HSE06 with spin–orbit coupling run on cubic TiFe2Si (Fm-3m, No. 225), electron carriers finished: maximum power factor divided by relaxation time at 300 K = 37 ×10¹⁰ W/(m K² s), maximum power factor divided by relaxation time at 600 K = 75 ×10¹⁰ W/(m K² s), maximum power factor divided by relaxation time at 900 K = 90 ×10¹⁰ W/(m K² s)
HSE06 with spin–orbit coupling run on orthorhombic Ba2Si (Pnma, No. 62), electron carriers finished: maximum power factor divided by relaxation time at 600 K = 9.8 ×10¹⁰ W/(m K² s), maximum power factor divided by relaxation time at 900 K = 21 ×10¹⁰ W/(m K² s)
HSE06 with spin–orbit coupling run on tetragonal Ca2Ba2As2O (I4/mmm, No. 139), holes in the valence band finished: highest power factor normalised by the relaxation time at 600 K with a Seebeck coefficient of magnitude no less than 100 microvolts per K = 9.6 ×10¹⁰ W/(m K² s), highest power factor normalised by the relaxation time at 900 K with a Seebeck coefficient of magnitude no less than 100 microvolts per K = 22 ×10¹⁰ W/(m K² s)
r²SCAN with spin–orbit coupling run on Bi2Ge3Te6 (R-3m), electrons (remark: The undoped crystal's own electrons and holes change the coefficient by 10 μV/K or more up to 10¹⁹ per cm³ at 300 K, up to 10¹⁹ at 600 K and up to 10²⁰ at 900 K, and the second set's often at heavier doping and lower temperature too. Those values, of which some even have their sign reversed, hang on the gap, and on giving electrons and holes the same relaxation time. r2SCAN usually makes a gap too narrow. HSE06 gives these bands a gap of 0.19 eV) finished: highest power factor normalised by the relaxation time at 300 K with a Seebeck coefficient of magnitude no less than 100 microvolts per K = 2.3 ×10¹⁰ W/(m K² s)
r²SCAN with spin–orbit coupling run on trigonal Zn4MgS5 (P3m1, No. 156), holes in the valence band finished: maximum power factor divided by relaxation time at 300 K = 5.7 ×10¹⁰ W/(m K² s), maximum power factor divided by relaxation time at 600 K = 17 ×10¹⁰ W/(m K² s), maximum power factor divided by relaxation time at 900 K = 32 ×10¹⁰ W/(m K² s)
r²SCAN with spin–orbit coupling run on tetragonal NbOCl3 (P-421m, No. 113), holes in the valence band (remark: The holes are so heavy that they may hop rather than move in bands, which the calculation assumes) finished: maximum power factor divided by relaxation time at 600 K = 17 ×10¹⁰ W/(m K² s), maximum power factor divided by relaxation time at 900 K = 19 ×10¹⁰ W/(m K² s)
r²SCAN with spin–orbit coupling run on hexagonal Sc2Ba3TeO9 (P63mc, No. 186), electron carriers finished: maximum power factor divided by relaxation time at 300 K = 3.5 ×10¹⁰ W/(m K² s), maximum power factor divided by relaxation time at 600 K = 7.4 ×10¹⁰ W/(m K² s), maximum power factor divided by relaxation time at 900 K = 9.0 ×10¹⁰ W/(m K² s)
r²SCAN with spin–orbit coupling run on trigonal Zn4MgSe5 (P3m1, No. 156), electron carriers finished: maximum power factor divided by relaxation time at 300 K = 1.5 ×10¹⁰ W/(m K² s), maximum power factor divided by relaxation time at 600 K = 3.5 ×10¹⁰ W/(m K² s)
HSE06 with spin–orbit coupling run on triclinic VAlO4 (P-1, No. 2), electron carriers (remark: The electrons are so heavy that they may hop rather than move in bands, which the calculation assumes) finished: maximum power factor divided by relaxation time at 300 K = 3.8 ×10¹⁰ W/(m K² s), maximum power factor divided by relaxation time at 600 K = 4.3 ×10¹⁰ W/(m K² s), maximum power factor divided by relaxation time at 900 K = 4.2 ×10¹⁰ W/(m K² s)
HSE06 with spin–orbit coupling run on Zr3Al4C6 (R-3m), electrons finished: maximum power factor divided by relaxation time at 600 K = 0.092 ×10¹⁰ W/(m K² s), maximum power factor divided by relaxation time at 900 K = 0.18 ×10¹⁰ W/(m K² s)
r²SCAN with spin–orbit coupling run on rhombohedral Cu4BaAs2 (R-3m, No. 166), holes in the valence band (remark: The undoped crystal's own electrons and holes change the coefficient by 10 μV/K or more up to 10²¹ per cm³ at 300 K, up to 10²¹ at 600 K and up to 10²¹ at 900 K, and the second set's often at heavier doping and lower temperature too. Those values, of which some even have their sign reversed, hang on the overlap, and on giving electrons and holes the same relaxation time. r2SCAN can close a real gap) finished: maximum power factor divided by relaxation time at 300 K = 0.26 ×10¹⁰ W/(m K² s), maximum power factor divided by relaxation time at 600 K = 0.35 ×10¹⁰ W/(m K² s), maximum power factor divided by relaxation time at 900 K = 0.50 ×10¹⁰ W/(m K² s)
HSE06 with spin–orbit coupling run on nevskite (BiSe), holes in the valence band finished: maximum power factor divided by relaxation time at 300 K = 4.5 ×10¹⁰ W/(m K² s), maximum power factor divided by relaxation time at 600 K = 4.3 ×10¹⁰ W/(m K² s), maximum power factor divided by relaxation time at 900 K = 2.8 ×10¹⁰ W/(m K² s)